| crystal | space group | system | method | remark | result | observed |
|---|---|---|---|---|---|---|
| BiNb2O6 | C2/m | - | DFT-r2SCAN | - | bulk elastic modulus 126 GPa | - |
| wolframite InNbO4 | - | - | DFT-HSE06 | - | theoretical min. direct gap 5.02 eV; mass per unit volume 6.26 g/cm³; signed distance to the hull of all other phases (positive above) -42 meV atom⁻¹ | - |
| LuMnGe2 | Pbam | - | DFT-r2SCAN | the magnetic order is undecided | largest site-resolved magnetic moment 3.53 μB; Js 0.55 T; unsigned degree of spin polarisation at EF 2 % | - |
| Y3Ni2Si2 | No. 57 | - | DFT-r2SCAN | - | formation enthalpy -0.74 eV/atom | - |
| L10 FePd | - | - | DFT-r2SCAN | - | volume per atom 13.7 Å³/atom | - |
| Ba2NBr | No. 166 | - | DFT-r2SCAN | - | formation enthalpy -1.45 eV/atom | - |
| Li2Mn3F8 | R-3m | - | r2SCAN+U | the magnetic order is undecided | magnetization M 1.15 μB/atom | - |
| NiAs-type PdTe | - | - | DFT-r2SCAN | - | formation enthalpy -0.35 eV/atom | formation enthalpy = -37.7 kJ/mol (kotulskite, 298.15 K) |
| Hf4C2O | No. 12 | - | DFT-r2SCAN | - | magnetization M 0.00 μB/atom | - |
| TiWP2 | No. 164 | - | DFT-r2SCAN | - | formation enthalpy -0.81 eV/atom | - |
| Mg2NiH4 | No. 44 | - | DFT-r2SCAN | - | first-stage gravimetric H2 release capacity 3.62 % | - |
| LaCoSb2 | No. 129 | (001) slab | DFT-r2SCAN | - | surface energy σ 0.87 J m⁻² | - |
| Magnéli phase V5O9 | No. 2 | - | r2SCAN+U | - | mass per unit volume 4.67 g/cm³; signed distance to the hull of all other phases (positive above) 1 meV atom⁻¹; electronic DOS g(EF) 0.12 per eV per atom | - |
| Ba5P4 | No. 64 | - | DFT-HSE06 | - | theoretical Eg 1.58 eV | - |
| CdSnSbP | I212121 | (013) surface | r2SCAN+rVV10 | - | surface energy σ 0.59 J m⁻² | - |
| BiFeO3 | P4mm | - | UppASD on a fit to orders in HSE06 | - | T_N used for spin dynamics 386 K; frequency at the top of the magnon spectrum at 300 K 10.2 THz; line width Δν of the topmost magnon mode at 300 K 1.7 THz | - |
| LiBSe2 | No. 122 | - | DFT-r2SCAN | - | magnetization M 0.00 μB/atom | - |
| LiSnS2 | No. 166 | (10-11) slab | r2SCAN+rVV10 | - | WF 4.18 eV | - |
| MgZn3O4 | No. 221 | - | DFT-r2SCAN | - | mass per unit volume 6.14 g/cm³; signed distance to the hull of all other phases (positive above) 74 meV atom⁻¹; atomization energy per atom 4.08 eV/atom | - |
| PtVO4 | No. 65 | start: HSE06 | DFT (HSE06) | - | HSE06 generalized Kohn–Sham gap underlying the G₀W₀ calculation 1.31 eV | - |
| CaNi4As3 | No. 123 | - | DFT-r2SCAN | - | formation enthalpy -0.52 eV/atom | - |
| YMoO3 | Pnma | - | r2SCAN+U | - | formation enthalpy -2.96 eV/atom | - |
| ScRh2Si2 | No. 139 | - | DFT-r2SCAN | - | magnetization M 0.00 μB/atom | - |
| GePN3 | No. 9 | - | DFT-r2SCAN | - | formation enthalpy -0.27 eV/atom | - |
| SrGa4Se7 | No. 31 | (101) slab | DFT-r2SCAN | - | surface energy σ 0.40 J m⁻² | - |
| Y2Hf2N3 | No. 166 | - | DFT-r2SCAN | - | formation enthalpy -1.59 eV/atom | - |
| Cs2LiBiF6 | No. 225 | - | AFQMC on cohesion (with the RPA's size correction) | - | AFQMC cohesive energy 3.919 eV/atom; correlation fraction of the cohesive energy (E_coh^corr/E_coh) 37 % | - |
| 211 MAX phase Ta2AlC | - | - | DFT-r2SCAN | - | volume per atom 14.3 Å³/atom | - |
| LiTlCl2 | Cmcm | - | r2SCAN+rVV10 | - | mass per unit volume 4.69 g/cm³; signed distance to the hull of all other phases (positive above) 25 meV atom⁻¹; atomization energy per atom 3.29 eV/atom | - |
| Al17O21N3 | No. 1 | - | DFT-r2SCAN | - | G 133 GPa; Young's modulus (Y) 332 GPa | - |
| MgCdSi2P4 | No. 82 | - | an optimally tuned hybrid with spin-orbit coupling | - | theoretical Eg 2.26 eV | - |
| half-Heusler ZrPdGe | No. 216 | - | DFT-r2SCAN | - | volume per atom 19.2 Å³/atom | - |